DFT results

| Crystal | Space group | System | Functional | Remark | Surface energy [J/m²] |
|---|---|---|---|---|---|
| AlB2-type ScB2 | P6/mmm | (10-11) surface, 17.1 Å film | DFT-HSE06 | doubtful: it includes the strain energy of another functional's geometry | 2.5 |